First-principles data

crystal & system & method & remark & principal ⁶⁹Ga hyperfine value (smallest in size) [MHz] & principal ⁶⁹Ga hyperfine value (middle in size) [MHz] & principal ⁶⁹Ga hyperfine value (largest in size) [MHz] \\
\hline
gallium(III) nitride (GaN) & nearest-neighbor P_N–Fe_Ga pair, charge 0, spin 5/2, about C3v symmetry, nucleus: Ga with 4 N at 1.94 to 1.96 Å, 3.22 Å from the atom with the most spin, mean of 6 alike & HSE06 & the isotropic part lacks core polarization & 6.11 & 6.77 & 9.34 \\
monoclinic gallium(III) oxide & nearest-neighbor Fe_Ga–Be_Ga pair, charge -1, spin 5/2, on the Ga site with 4 O at a mean 1.84 Å and the Ga site with 6 O at a mean 2.00 Å, about C1 symmetry, nucleus: Ga with 6 O at 1.92 to 2.18 Å, 2.94 Å from the atom with the most spin & HSE06 & the isotropic part lacks core polarization & 4.23 & 4.56 & 6.66 \\